First-principles data

Pb5Ge2Si3 (R3m)
functional: HSE06
remark: doubtful: it includes the strain energy of another functional's geometry
formation energy: 0.4 eV/atom